Simulation summary

Calculations on MgNiSn (F-43m) with r2SCAN yield an α<sub>sol</sub> (flat surface) of 31 %, a plasmonic figure of merit −ε′/ε″ at 633 nm of 0.77, a R(633 nm) of 61 %, a daylight transmittance at a film thickness of 10 nm of 44 %, a reflectivity difference ΔR between polarisations at λ = 633 nm of 0 points and a mean interband contribution to Im ε between 800 and 2500 nm of 17.3. Calculations on YPtSi (Pnma) with r2SCAN+rVV10 yield an α<sub>sol</sub> (flat surface) of 49 %, a plasmonic figure of merit −ε′/ε″ at 633 nm of 0.00, a R(633 nm) of 45 %, a daylight transmittance at a film thickness of 10 nm of 35 % and a reflectivity difference ΔR between polarisations at λ = 633 nm of 16 points. With r2SCAN+rVV10, we obtain for LuHg2 (P6/mmm) an α<sub>sol</sub> (flat surface) of 36 %, a plasmonic figure of merit −ε′/ε″ at 633 nm of 0.37, a R(633 nm) of 60 %, a daylight transmittance at a film thickness of 10 nm of 30 % and a reflectivity difference ΔR between polarisations at λ = 633 nm of 10 points. With r2SCAN, we obtain for AlTi<sub>3</sub>N<sub>2</sub> (P6<sub>3</sub>/mmc, #194) an α<sub>sol</sub> (flat surface) of 41 %, a daylight transmittance at a film thickness of 200 nm of 0.0 % and a middle principal plasma frequency normalised by the highest of 1. Calculations on BaMg<sub>4</sub>P (Cmcm, #63) with r2SCAN yield an α<sub>sol</sub> (flat surface) of 34 %, a plasmonic figure of merit −ε′/ε″ at 532 nm of 0.73, a R(532 nm) of 63 %, a daylight transmittance at a film thickness of 10 nm of 23 %, a reflectivity difference ΔR between polarisations at λ = 532 nm of 19 points and a middle principal plasma frequency normalised by the highest of 0.96. Calculations on Mg3Hg2 (P4/mbm) with r2SCAN yield an α<sub>sol</sub> (flat surface) of 17 %, a plasmonic figure of merit −ε′/ε″ at 250 nm of 2.53, a R(250 nm) of 75 % and a daylight transmittance at a film thickness of 10 nm of 21 %. With r2SCAN, we obtain for Hf<sub>3</sub>Rh<sub>4</sub> (R-3, #148) an α<sub>sol</sub> (flat surface) of 45 %, a plasmonic figure of merit −ε′/ε″ at 633 nm of 0.00, a R(633 nm) of 52 %, a daylight transmittance at a film thickness of 10 nm of 27 %, a reflectivity difference ΔR between polarisations at λ = 633 nm of 1 points and a middle principal plasma frequency normalised by the highest of 0.94. Calculations on CaZnAl (Pnma, #62) with r2SCAN yield an α<sub>sol</sub> (flat surface) of 39 %, a plasmonic figure of merit −ε′/ε″ at 350 nm of 0.69, a R(350 nm) of 59 %, a daylight transmittance at a film thickness of 10 nm of 20 %, a reflectivity difference ΔR between polarisations at λ = 350 nm of 12 points and a middle principal plasma frequency normalised by the highest of 0.75. With r2SCAN, we obtain for B27 hafnium monoboride an α<sub>sol</sub> (flat surface) of 51 %, a plasmonic figure of merit −ε′/ε″ at 633 nm of 0.00, a R(633 nm) of 42 %, a reflectivity difference ΔR between polarisations at λ = 633 nm of 15 points and a middle principal plasma frequency normalised by the highest of 0.61. With r2SCAN, we obtain for LiPd6ZnIn4 (P-3m1) an α<sub>sol</sub> (flat surface) of 25 %, a plasmonic figure of merit −ε′/ε″ at 633 nm of 2.11, a R(633 nm) of 76 %, a daylight transmittance at a film thickness of 10 nm of 61 %, a reflectivity difference ΔR between polarisations at λ = 633 nm of 0 points and a middle principal plasma frequency normalised by the highest of 1. Calculations on anti-CdCl2-type yttrium hypocarbide with r2SCAN+rVV10 yield an α<sub>sol</sub> (flat surface) of 62 %, a plasmonic figure of merit −ε′/ε″ at 633 nm of 0.00, a R(633 nm) of 39 %, a daylight transmittance at a film thickness of 10 nm of 46 % and a reflectivity difference ΔR between polarisations at λ = 633 nm of 6 points. With r2SCAN, we obtain for SrHg4 (Imma) an α<sub>sol</sub> (flat surface) of 30 %, a plasmonic figure of merit −ε′/ε″ at 350 nm of 0.95, a R(350 nm) of 61 %, a daylight transmittance at a film thickness of 10 nm of 33 % and a reflectivity difference ΔR between polarisations at λ = 350 nm of 12 points. With r2SCAN, we obtain for Y<sub>3</sub>TcRu<sub>2</sub> (P-3m1, #164) an α<sub>sol</sub> (flat surface) of 37 %, a plasmonic figure of merit −ε′/ε″ at 450 nm of 0.00, a R(450 nm) of 39 % and a reflectivity difference ΔR between polarisations at λ = 450 nm of 1 points. With r2SCAN, we obtain for LuNiSi<sub>2</sub> (Cmcm, #63) an α<sub>sol</sub> (flat surface) of 46 %, a plasmonic figure of merit −ε′/ε″ at 633 nm of 0.00 and a R(633 nm) of 45 %. Calculations on Au<sub>2</sub>Ga<sub>2</sub>Sn (I4/mmm, #139) with r2SCAN yield an α<sub>sol</sub> (flat surface) of 23 %, a plasmonic figure of merit −ε′/ε″ at 633 nm of 1.02, a R(633 nm) of 78 %, a daylight transmittance at a film thickness of 10 nm of 17 %, a reflectivity difference ΔR between polarisations at λ = 633 nm of 8 points and a middle principal plasma frequency normalised by the highest of 1. With r2SCAN, we obtain for Nb2SeS3 (P-3m1) an α<sub>sol</sub> (flat surface) of 57 % and a daylight transmittance at a film thickness of 200 nm of 0.0 %. With r2SCAN, we obtain for MgNiSi (Pnma) an α<sub>sol</sub> (flat surface) of 39 %, a plasmonic figure of merit −ε′/ε″ at 633 nm of 0.44, a R(633 nm) of 59 %, a daylight transmittance at a film thickness of 10 nm of 35 %, a reflectivity difference ΔR between polarisations at λ = 633 nm of 8 points and a redness minus yellowness (a* − b*) of -8. With r2SCAN, we obtain for MgNiIn2 (Cmcm) an α<sub>sol</sub> (flat surface) of 35 %, a plasmonic figure of merit −ε′/ε″ at 633 nm of 0.00, a R(633 nm) of 54 %, a daylight transmittance at a film thickness of 10 nm of 16 %, a reflectivity difference ΔR between polarisations at λ = 633 nm of 12 points and a mean interband contribution to Im ε between 800 and 2500 nm of 32.3. With r2SCAN+rVV10, we obtain for Li<sub>7</sub>Pt<sub>4</sub>Bi<sub>4</sub> (P-43m, #215) an α<sub>sol</sub> (flat surface) of 39 % and a middle principal plasma frequency normalised by the highest of 1. Calculations on Ca3Pd7B2 (R-3m) with r2SCAN yield an α<sub>sol</sub> (flat surface) of 40 %, a plasmonic figure of merit −ε′/ε″ at 633 nm of 0.22, a R(633 nm) of 58 % and a daylight transmittance at a film thickness of 10 nm of 28 %. With r2SCAN, we obtain for SrIrB (P-6m2, #187) an α<sub>sol</sub> (flat surface) of 48 %, a plasmonic figure of merit −ε′/ε″ at 633 nm of 0.00, a R(633 nm) of 33 %, a daylight transmittance at a film thickness of 10 nm of 31 %, a reflectivity difference ΔR between polarisations at λ = 633 nm of 7 points and a middle principal plasma frequency normalised by the highest of 1. With r2SCAN, we obtain for SrPd2Si2 (I4/mmm) an α<sub>sol</sub> (flat surface) of 36 %, a plasmonic figure of merit −ε′/ε″ at 633 nm of 1.00, a R(633 nm) of 67 %, a daylight transmittance at a film thickness of 10 nm of 51 %, a reflectivity difference ΔR between polarisations at λ = 633 nm of 18 points and a mean interband contribution to Im ε between 800 and 2500 nm of 25.8. Calculations on Pd<sub>2</sub>As (Cmc2<sub>1</sub>, #36) with r2SCAN yield an α<sub>sol</sub> (flat surface) of 39 %, a plasmonic figure of merit −ε′/ε″ at 532 nm of 0.18, a R(532 nm) of 55 %, a daylight transmittance at a film thickness of 10 nm of 24 % and a reflectivity difference ΔR between polarisations at λ = 532 nm of 5 points. With r2SCAN, we obtain for NbZn<sub>2</sub>Al (P4/mmm, #123) an α<sub>sol</sub> (flat surface) of 52 %, a plasmonic figure of merit −ε′/ε″ at 350 nm of 0.00, a R(350 nm) of 42 %, a daylight transmittance at a film thickness of 10 nm of 26 %, a reflectivity difference ΔR between polarisations at λ = 350 nm of 2 points and a middle principal plasma frequency normalised by the highest of 1.